Calculated properties

According to r²SCAN on HSE06 geometries, S on O's site next to interstitial Cu in monoclinic HfO2 (space group P21/c) (charge +2, spin 1/2, on the O site with 3 Hf at a mean 2.08 Å, about C1 symmetry) has an integrated spin density summed over all Cu sites of 0.49 electrons, an integrated spin density summed over all Hf sites of -0.01 electrons, an integrated spin density summed over all O sites of 0.36 electrons and an integrated spin density summed over all S sites of 0.16 electrons.

According to hybrid DFT (HSE06), substitutional Cu on the La site (Cu_{La}) in hexagonal La₂O₃ (space group P-3m1) (q = +2, S = 1, approximate C1 symmetry) (remark: a lower, rearranged state exists) has an integrated spin density summed over all Cu sites of 0.00 electrons, an integrated spin density summed over all La sites of -0.01 electrons and an integrated spin density summed over all O sites of 2.02 electrons.